bixbyite In2O3 (Ia-3, cubic), H_{i}–Vac_{In} center, charge -1, spin 1/2, on the In site with 6 O at a mean 2.19 Å, about C1 symmetry, nucleus: In with 6 O at 2.13 to 2.26 Å, 4.77 Å from the atom with the most spin by r2SCAN on HSE06 geometries (remark: this charge is never the stable one) → quadrupole coupling eQVzz/h of ¹¹⁵In -86.5 MHz, net spin on the atom (in its Voronoi cell) 0.001 electrons
an isolated pair of neutral S and Zr atoms, lowest electronic state found, spin-unrestricted by scalar-relativistic r2SCAN → expectation value of S² (1.8 Å apart) 2.01, expectation value of S² (2 Å apart) 2.01
interstitial O atom in a symmetric Pt(111)/amorphous ZrO2/Pt(111) structure, 1.1 Å from the electrode's outer plane at interface 1, 9.9×10¹³ per cm² by DFT (r2SCAN) (remark: one site in one model) → number of Bader electrons that the electrode gains from the defect -0.97, length of the O atom's shortest bond, to Pt 2.09 Å, Bader charge of the O atom -1.01 e
F at the fcc Cu Σ5 (210)[001] symmetric tilt GB, one solute atom per 0.86 nm² by DFT (r2SCAN) (remark: only its sign was checked against measurements) → Rice-Wang change in the work of separation per solute atom (negative if embrittling) (solute at its most stable site on either fracture surface) -1.60 eV, change in the work of separation per area (solute at its most stable site on either fracture surface) -0.30 J/m²
charge-compensated Er-doped HfO2, space group Pbcn (No. 60), 6.25% cation-site doping, 1.56% of O sites vacant, stress-free, one quasi-random Hf30Er2O63 cell by DFT (r2SCAN) (remark: not checked against measurements; 4f levels left out) → theoretical band gap (counting any defect levels) 3.92 eV
gaseous AlMe, name: methylaluminium by ωB97M-V//ωB97X-D3(BJ) → change in the cation's energy on relaxing from the neutral's geometry -0.06 eV
gaseous Hf(NH2)⁺, singlet, cation of: amidohafnium by ωB97X-D3(BJ) → zero-point energy 0.645 eV
gaseous methanesulfonic acid (MeSO3H), O atom (bonded to H and S), isolated molecule by r2SCAN ΔSCF on r2SCAN+rVV10 geometries → core-level O 1s binding energy (from the vacuum level, calibrated to one measured line) 540.30 eV, core-level O 1s binding-energy shift (relative to O bonded to 2 H in gaseous H2O) 0.40 eV, initial-state part of the O 1s shift (relative to O bonded to 2 H in gaseous H2O) 1.73 eV, final-state (screening) part of the O 1s shift (relative to O bonded to 2 H in gaseous H2O) -1.33 eV
dissociative ionization of gas-phase CoBr(CO)2 by electron impact to give Co(CO)2⁺ + Br + 2e⁻ by PBE0-D3(BJ)//ωB97X-D3(BJ) (remark: not checked against measurements) → thermochemical threshold energy at 0 K 10.25 eV
GaAs(110) with one OH on each surface Ga atom and one H on each surface As atom, Mo atom (in ClMoO2; bonded to 2 O and Cl, and to O of the surface) of the adsorbed product of the step O-H* + MoO2Cl2 → O-MoO2Cl* + HCl, coverage 0.74 per nm² by r2SCAN ΔSCF on r2SCAN+rVV10 geometries (remark: its lab check passed, but had no case like this; the surface is metastable, as it has a lower form; its calibration, in a metal, may not carry over; the product may have lower forms; less sure, as electrons probably drifted into a level that the hole pulls down; functionals disagree widely; less sure for a transition metal in a compound) → core-level Mo 3d5/2 binding energy (from the vacuum level of the adsorbate-free surface, calibrated to one measured line) 236.79 eV
WC (P-6m2), dissolved Na, rich limits set by the pure elements or spontaneous vacancies, ignoring other compounds by RPBE on r2SCAN geometries (remark: the same calculation in r2SCAN missed its lab check; may not be converged with the cell's size; this route is in doubt) → equilibrium activation energy of diffusion by W vacancies, from its most stable site (W-rich) 8.75 eV, equilibrium activation energy of diffusion by W vacancies, from its most stable site (C-rich) 8.35 eV
amorphous SiO2 with 4.1 OH per 100 Å² of surface, reaction O-[C3H9Si]* + Ir(acac)3 → O-Ir(acac)2* + [C3H9Si]acac (Ir(acac)3 = tris(acetylacetonato)iridium) at a full inhibitor layer of (dimethylamino)trimethylsilane (bound by SiMe3(NMe2) + H* → SiC3H9* + C2H7N; 2.8 per nm²), less one molecule per cell,, 1.45 nm² cell by HSE06-D3(BJ)//r2SCAN+rVV10 (remark: not checked against measurements; a higher saddle may lie on the way; one patch of a glass that a learned potential made; the slab has a lower form) → transition-state energy (relative to the separated reactants) 2.42 eV, activation barrier (from the adsorbed state) 3.32 eV